Calculated properties

1. Mg<sub>2</sub>AgGaS<sub>4</sub> (I-42m, No. 121): r2SCAN meta-GGA a-axis lattice constant 5.730 Å, unit-cell edge length c 10.74 Å, ρ 3.339 g/cc, mean distance to the closest neighbouring atom 2.358 Å, shortest nearest-neighbor distance 2.282 Å
2. InAsS4 (I-4), Ge substituting for As, 1 in 5: r2SCAN meta-GGA a-axis lattice constant 5.766 Å, unit-cell edge length c 9.452 Å, mean dopant–neighbour distance over the 4 closest atoms 2.212 Å, relative variation of the volume per atom -0.548 %
3. UH2O4 (Cmce), Np substituting for U, 1 in 8: GGA-PBEsol a-axis lattice constant 4.178 Å, length of lattice vector b 10.15 Å, unit-cell edge length c 6.823 Å, mean dopant–neighbour distance over the 2 closest atoms 1.774 Å, relative variation of the volume per atom -0.076 %
4. Li2TaNbO6 (Pmm2), F substituting for O (next to 1 Nb), 1 in 18: GGA-PBEsol a-axis lattice constant 3.942 Å, length of lattice vector b 7.858 Å, unit-cell edge length c 4.011 Å, mean dopant–nearest-neighbour distance 2.075 Å, relative variation of the volume per atom 0.623 %
5. TiCo2Pt (P42/mmc): GGA-PBEsol a-axis lattice constant 3.666 Å, unit-cell edge length c 7.385 Å
6. SrZn<sub>4</sub>Ge<sub>3</sub> (P4/mmm, No. 123), Hf atom occupying a Sr lattice site, doped with 12.5% hafnium: r2SCAN meta-GGA a-axis lattice constant 4.410 Å, unit-cell edge length c 7.882 Å, mean dopant–neighbour distance over the 16 closest atoms 3.383 Å, relative variation of the volume per atom -0.419 %
7. Sc2Rh4Pt2B (I4/mmm), Al substituting for B, 1 in 4: r2SCAN meta-GGA a-axis lattice constant 5.742 Å, unit-cell edge length c 8.059 Å, mean dopant–neighbour distance over the 6 closest atoms 2.278 Å, relative variation of the volume per atom 2.921 %
8. Bi<sub>2</sub>Sb<sub>3</sub>GaTe<sub>9</sub> (Cm, No. 8): r2SCAN+D3(BJ) a-axis lattice constant 20.86 Å, length of lattice vector b 4.250 Å, unit-cell edge length c 14.27 Å, ρ 6.745 g/cc, mean distance to the closest neighbouring atom 2.948 Å, conventional unit cell angle β 128.8 degrees
9. MgPtPdAu (Pmmm, No. 47), Pb atom occupying a Mg lattice site, 1 in every 8 substituted: r2SCAN meta-GGA a-axis lattice constant 3.911 Å, length of lattice vector b 4.045 Å, unit-cell edge length c 4.052 Å, mean dopant–neighbour distance over the 12 closest atoms 2.886 Å, relative variation of the volume per atom 1.568 %
10. V<sub>3</sub>Cr (P4/mmm, No. 123): r2SCAN meta-GGA a-axis lattice constant 2.926 Å, unit-cell edge length c 5.941 Å
11. Zr2ZnIn (P4/mmm): r2SCAN meta-GGA a-axis lattice constant 3.081 Å, unit-cell edge length c 8.467 Å, ρ 7.494 g/cc, mean distance to the closest neighbouring atom 2.948 Å, shortest nearest-neighbor distance 2.904 Å
12. magnesium cyanamide (R-3m, No. 166), Mo atom occupying a Mg lattice site, 1 in every 13 substituted: r2SCAN meta-GGA a-axis lattice constant 3.258 Å, unit-cell edge length c 14.20 Å, mean dopant–neighbour distance over the 6 closest atoms 2.215 Å, relative variation of the volume per atom 0.133 %
13. CaPd<sub>4</sub>Al<sub>6</sub> (P-6m2, No. 187), Pt atom occupying a Pd lattice site (9-fold site), 1 in every 12 substituted: r2SCAN meta-GGA a-axis lattice constant 7.224 Å, unit-cell edge length c 4.083 Å, mean dopant–neighbour distance over the 9 closest atoms 2.584 Å, relative variation of the volume per atom 0.027 %
14. LaZn2GaGe (Cmme), Sb substituting for Ge, 1 in 6: r2SCAN meta-GGA a-axis lattice constant 6.150 Å, length of lattice vector b 6.155 Å, unit-cell edge length c 10.51 Å, mean dopant–neighbour distance over the 5 closest atoms 2.743 Å, relative variation of the volume per atom 2.149 %
15. wolframite-type nickel molybdate, Li atom occupying a Ni lattice site, 1 in every 4 substituted: r2SCAN meta-GGA (remark: not the ground state) a-axis lattice constant 4.558 Å, length of lattice vector b 5.654 Å, unit-cell edge length c 4.839 Å, mean dopant–neighbour distance over the 6 closest atoms 2.103 Å, relative variation of the volume per atom -0.905 %
16. HfV<sub>2</sub>MoO<sub>10</sub> (Pmn2<sub>1</sub>, No. 31), In atom occupying a Hf lattice site, 1 in every 4 substituted: HSE06 hybrid DFT a-axis lattice constant 5.595 Å, length of lattice vector b 11.94 Å, unit-cell edge length c 7.064 Å, mean dopant–neighbour distance over the 6 closest atoms 2.110 Å, relative variation of the volume per atom 0.848 %
17. HfTiS<sub>3</sub>Se (P1, No. 1): rev-vdW-DF2 a-axis lattice constant 3.540 Å, length of lattice vector b 6.133 Å, unit-cell edge length c 6.804 Å, ρ 5.266 g/cc, mean distance to the closest neighbouring atom 2.477 Å, average distance from S to its 3 nearest neighbors 2.486 Å
18. Pt<sub>2</sub>CuAl (P4/mmm, No. 123), Sn atom occupying an Al lattice site, 1 in every 8 substituted: r2SCAN meta-GGA a-axis lattice constant 3.976 Å, unit-cell edge length c 3.538 Å, mean dopant–neighbour distance over the 12 closest atoms 2.764 Å, relative variation of the volume per atom 1.703 %
19. TiTaPtAl<sub>3</sub> (Amm2, No. 38), Ir atom occupying a Pt lattice site, 1 in every 6 substituted: r2SCAN meta-GGA a-axis lattice constant 3.901 Å, length of lattice vector b 3.864 Å, unit-cell edge length c 12.38 Å, mean dopant–neighbour distance over the 12 closest atoms 2.777 Å, relative variation of the volume per atom -0.203 %
20. MgY<sub>3</sub>Ag<sub>4</sub> (P4/mmm, No. 123), Sr atom occupying an Y lattice site (site 3 of 3), 1 in every 12 substituted: r2SCAN meta-GGA a-axis lattice constant 5.047 Å, unit-cell edge length c 7.180 Å, mean dopant–neighbour distance over the 8 closest atoms 3.275 Å, relative variation of the volume per atom 1.314 %
21. Zr<sub>3</sub>N (R-3c, No. 167): r2SCAN meta-GGA a-axis lattice constant 5.671 Å, unit-cell edge length c 15.73 Å
22. Sr<sub>8</sub>AuAs<sub>5</sub> (I-4, No. 82), Ba atom occupying a Sr lattice site (site 2 of 2), 1 in every 16 substituted: r2SCAN meta-GGA a-axis lattice constant 9.552 Å, unit-cell edge length c 9.484 Å, mean dopant–neighbour distance over the 10 closest atoms 3.506 Å, relative variation of the volume per atom 1.158 %
23. MgCdS2 (P3m1), Ag substituting for Cd (site 2 of 3), 1 in 9: r2SCAN meta-GGA a-axis lattice constant 4.076 Å, unit-cell edge length c 19.94 Å, mean dopant–neighbour distance over the 4 closest atoms 2.502 Å, relative variation of the volume per atom -0.529 %
24. TiMoAlN (P6<sub>3</sub>mc, No. 186), vanadium atom occupying a Mo lattice site, 1 in every 8 substituted: r2SCAN meta-GGA a-axis lattice constant 2.963 Å, unit-cell edge length c 13.54 Å, mean dopant–neighbour distance over the 3 closest atoms 2.010 Å, relative variation of the volume per atom -0.518 %
25. Ta2W2Se7Te (Pm), Sc substituting for Ta (next to 5 Se and 1 Te), 1 in 4: r2SCAN+rVV10 a-axis lattice constant 5.970 Å, length of lattice vector b 3.429 Å, unit-cell edge length c 13.13 Å, mean dopant–neighbour distance over the 6 closest atoms 2.672 Å, relative variation of the volume per atom 1.469 %
26. Pt2Sn3 (P63/mmc), Ge substituting for Pt, 25% Ge: r2SCAN meta-GGA a-axis lattice constant 4.513 Å, unit-cell edge length c 12.89 Å, mean dopant–neighbour distance over the 8 closest atoms 2.934 Å, relative variation of the volume per atom 5.262 %
27. hexagonal barium titanate (P6<sub>3</sub>/mmc, No. 194), Sc atom occupying a Ti lattice site (site 1 of 2), 1 in every 6 substituted: r2SCAN meta-GGA a-axis lattice constant 5.771 Å, unit-cell edge length c 14.11 Å, relative variation of the volume per atom 2.695 %
28. AgCuIn<sub>2</sub>S<sub>4</sub> (I-42m, No. 121): r2SCAN meta-GGA a-axis lattice constant 5.679 Å, unit-cell edge length c 11.29 Å, ρ 4.828 g/cc, mean distance to the closest neighbouring atom 2.379 Å, average distance from S to its 4 nearest neighbors 2.458 Å
29. InAl4Sb5 (I-4): GGA-PBEsol a-axis lattice constant 9.839 Å, unit-cell edge length c 6.226 Å, ρ 4.582 g/cc, mean distance to the closest neighbouring atom 2.680 Å, shortest nearest-neighbor distance 2.664 Å
30. monoclinic PbN3Cl (P21/m): r2SCAN meta-GGA a-axis lattice constant 5.416 Å, length of lattice vector b 4.247 Å, unit-cell edge length c 7.602 Å
31. Au<sub>2</sub>Ag (I4/mmm, No. 139), Li atom occupying an Ag lattice site, 1 in every 9 substituted: r2SCAN meta-GGA a-axis lattice constant 2.871 Å, unit-cell edge length c 12.59 Å, mean dopant–neighbour distance over the 12 closest atoms 2.864 Å, relative variation of the volume per atom -0.673 %
32. Y6Al2C (Fm-3m): r2SCAN meta-GGA a-axis lattice constant 9.705 Å, ρ 4.356 g/cc, mean distance to the closest neighbouring atom 2.618 Å, shortest nearest-neighbor distance 2.385 Å